DFT results

formula, symmetry, system, theory, remark, result, experiment
Hf₅NbRu₆ (0 0 1), "Immm, #71", 13.6 Å thick film, r²SCAN, -, mean distance to the nearest neighbour 2.701 Å; distance between the film's outermost nuclei 11.55 Å; shortest distance between two atoms 2.536 Å, -
Sc2Se, Pnma, "(100) surface, 14.4 Å film", r²SCAN, -, work function 3.47 eV, -
CaMg₅Ga₂, "Immm, #71", -, SevenNet-0 (machine-learned potential), doubtful: it relaxed to a cell whose proportions differ from the given one's by over 8%, volume 23.3 Å³ per atom, -
ZrNb₃C₄, "R-3m, #166", "Si-on-C substitution (Si_C) (next to 3 Nb and 3 Zr), sublattice concentration 1/16", PBEsol, -, substitution energy 3.03 eV, -
rock salt tin arsenide (1 1 0), -, 16.2 Å thick film, PBEsol, -, surface energy 0.63 J/m², -
Hf₅Co₄Zn, "P4/mmm, #123", -, PBEsol, -, net magnetic moment 0.23 μB per atom, -
PtGaSi, F-43m, "Cu substituting for Si, 1 in 8", HSE06, -, density of states within about 0.4 eV of the Fermi level 0.321 states/eV per atom, -
Ta5Rh, Cmmm, -, r2SCAN+SOC, doubtful: it includes the strain energy of another functional's geometry, formation energy -0.21 eV per atom, -
perovskite strontium stannate, "Pnma, #62", -, HSE06, -, calculated widest gap near the Fermi level 3.583 eV; calculated gap between filled and empty levels 3.583 eV, optical gap 4.06 eV (perovskite)
Fe2Al, P-3m1, "(0001) surface, 10.2 Å film", r²SCAN, -, surface energy 2.77 J/m², -
6H-zinc(II) sulfide, -, "Te-on-Zn substitution (Te_Zn) (site 2 of 3), sublattice concentration 1/24", r²SCAN, -, lattice constant a 3.835 Å; lattice constant c 18.92 Å; mean distance from the doped site to its 4 nearest neighbours 2.751 Å; change in volume per atom 2.292 %, -
NbPd2, -, "(110) film, about 9 Å thick, with Hf for the outermost Nb", HSE06, -, work function 4.16 eV, -
BaRh2Sn, P63/mmc, "(10-10) surface, 3.9 Å film", PBEsol, -, work function 2.86 eV, -
TaNbC2, P-6m2, "neutral Nb interstitial, 32-atom cell", PBEsol, -, density of states within about 0.4 eV of the Fermi level 0.390 states/eV per atom, -
Ti₆RuCu₅ (0 1 0), "Cmm2, #35", 13.1 Å thick film, PBEsol, -, surface energy 1.93 J/m², -
Zr₂AuAg (1 0 0), "I4/mmm, #139", 6.3 Å thick film, r²SCAN, -, surface energy 1.47 J/m², -
RuAl3, P42/mnm, -, HSE06, -, calculated band gap 0.50 eV, -
BaLaCuS₃, "P2₁/m, #11", -, r²SCAN, -, shortest distance between two atoms 2.323 Å, -
NbRh₂Zn (1 0 0), "I4/mmm, #139", 4.0 Å thick film, r2SCAN+D3(BJ)-ATM, -, surface energy 2.54 J/m², -
La3Se2S, P-3m1, "neutral Se interstitial, 24-atom cell, from the pure elements", vdW-DF3-opt2, doubtful: it includes the strain energy of another functional's geometry, formation energy 0.25 eV, -
2H-copper(I) aluminate, "P6₃/mmc, #194", "Na-on-Cu substitution (Na_Cu), with 25% sodium", DD-RSH-CAM, -, calculated widest gap near the Fermi level 4.542 eV; calculated gap between filled and empty levels 4.542 eV, -
Bi2Al4O9, Pbam, "Zn substituting for Al (6-fold site), 1 in 8", PBEsol, -, substitution energy 6.03 eV, -
Ca₅Au₄Ge (1 1 0), "P4/mmm, #123", 5.0 Å thick film, r2SCAN+SOC, -, work function 2.62 eV, -
Pt5Ag6, -, "(100) film, about 9 Å thick ({211} on the underlying cubic axes), with Au for the outermost Pt", PBEsol, -, mean distance to the nearest neighbour 2.757 Å; height between the outermost atoms 8.197 Å; distance from a replaced site to the nearest atom of the rest of the film 2.754 Å, -